When Ga2InAs2Sb (space group P3m1) is calculated with PET-OMat-S (machine-learned potential), the second-order elastic constant C44 is 26.11 GPa, the VRH Poisson's ratio is 0.270, the estimated Vickers hardness (empirical correlation) is 3.815 GPa, the isotropic aggregate VP is 3.918 km s⁻¹, the polycrystalline transverse sound velocity is 2.201 km s⁻¹ and the Debye temperature ΘD from the average sound velocity is 240.4 K.

We ran r²SCAN+D3(BJ)-ATM on the scandium zinc aluminum oxide ScZn3AlO6 (space group R3m) and found that its mean atomic volume is 11.1 A^3/atom.

When the rubidium tin lead arsenide Rb4SnPbAs4 (space group I222) is calculated with HSE06, the highest Γ-point phonon frequency of the simulation cell is 217.6 cm⁻¹ and the Rb2SnAs2–Rb2PbAs2 mixing energy (Ibam endmembers as reference) is 1.009 meV/atom.

We ran AM05 on Cd3Pb2STe4 (space group R3m) (remark: doubtful: it includes the strain energy of another functional's geometry) and found that its formation energy from the elements is -0.32 eV/atom.

When ZrSe2 (space group P63mc) is calculated with LDA, the lowest ω_opt(Γ) (< 0 if imaginary) is 17.78 cm⁻¹.

We ran optB88-vdW on CH3Cl (space group Cmc2_1) (at a pressure of 1.5 GPa) (remark: without LO-TO splitting) and found that its maximum zone-center phonon frequency (no LO-TO splitting) is 3072 cm⁻¹.

We ran r²SCAN-L on ZnYPO (space group R-3m) (remark: doubtful: it includes the strain energy of another functional's geometry) and found that its formation energy from the elements is -2.03 eV/atom.

We ran BLYP+D3(BJ) on Mg5CdO6 (space group Amm2) and found that its mean atomic volume is 12.0 A^3/atom.

We ran r²SCAN+rVV10 on ordered Hf0.5Zr0.5SSe (space group C2/m) and found that its ⟨d⟩ from the Zr site to its 6 NNs is 2.642 angstrom.

When beta-MoSi2 (space group P6_222) is calculated with HSE06, the calculated Eg is 0.55 eV.

We ran r²SCAN+rVV10 on Ge3Sc2Se2Te4 (space group R3m) and found that its calculated Eg is 0.00 eV.

We ran r2SCAN on VRh intermetallic (space group Pm-3m) and found that its mass density is 9.172 g/cm3, its ⟨dNN⟩ is 2.625 angstrom, its length of lattice vector a is 3.031 angstrom and its ⟨d⟩ from the Rh site to its 8 NNs is 2.625 angstrom.

We ran HSE06 on the yttrium nickel silicide YNiSi (space group P4/nmm) and found that its formation energy from the elements is -0.84 eV/atom.

We ran SevenNet-l3i5 (machine-learned potential) on TiTaMo2 (space group Pmmm) and found that its compression modulus is 192 GPa.

Experimentally, unstrained NiAl3 (Pnma) has a band gap of 0 eV (metallic, no gap). When NiAl3 intermetallic (space group C2/m) (uniaxially strained by +2% along [100]) is calculated with r2SCAN, the calculated Eg is 0.00 eV.

As measured, Mn3Ir (phase not stated) has an ordered moment of 2.6 μB (for Mn). We ran r2SCAN on Mn3Ir intermetallic (space group Pm-3m) and found that its DOS near EF (about ±0.2 eV) is 0.843 states/eV per atom, its avg. Fermi velocity vF is 4.004 10⁵ m/s, its spin polarisation near the Fermi level is 28.41 % and its maximum site-projected spin moment is 2.997 μB.

When InAl4P3As2 (space group Imm2) (-3.6% biaxial strain in the (001) plane, other dimensions held) is calculated with GFN1-xTB (tight binding), the elastic strain energy is 29.64 meV/atom and the mean in-plane stress (negative in compression) is -6.468 GPa.

When the calcium palladium fluoride CaPdF5 (space group C2/c) is calculated with PBEsol, the mean atomic volume is 15.2 A^3/atom.

When NaCl2F (space group P4/mmm) is calculated with PBEsol, the electron effective mass is 0.49 m₀.

We ran vdW-DF on LaAuSn intermetallic (space group P6_3mc) ((0001)-plane biaxial strain: +1%) and found that its mean atomic volume is 28.4 A^3/atom.

We ran PET-MAD-S 1.6 (machine-learned potential) on the rubidium gold hydride Rb2AuH (space group R-3m) (remark: without LO-TO splitting) and found that its maximum zone-center phonon frequency (no LO-TO splitting) is 530 cm⁻¹.

We ran LDA on Co3NiGeSi3 (space group R3) and found that its DOS near EF (about ±0.2 eV) is 0.395 states/eV per atom.

We ran PBEsol on CaZrPd2 (space group P4/mmm) (remark: without LO-TO splitting) and found that its maximum zone-center phonon frequency (no LO-TO splitting) is 209 cm⁻¹.

When ZrO2 (tetragonal, P42/nmc) is measured, the smallest direct gap is 5.87 eV (film, nanostructure, 5 nm layers in Al2O3 nanolaminate, Al2O3 absorption subtracted, optical transmission and reflection). When tetragonal ZrO2 is calculated with HSE06, the calculated min. direct gap is 5.772 eV.